Computed values

crystal; case; functional; remark; estimated outward translational kinetic energy of emitted AlCl₃ far from the surface, given a recoil of 2.353 eV [eV]
initially bare Al(100), then modified (added Cl: 18.9 per nm²); recoil ejection of AlCl2 from the surface, kick along the outward normal to the group AlCl2 as a whole, which has 2 Al-Cl bonds to the surface and whose Al lies 1.30 Å below the highest atom, 1.27 nm² cell at 0 K; r²SCAN molecular dynamics; "not checked against measurements; may be off, as the trajectory didn't conserve energy well"; 0.06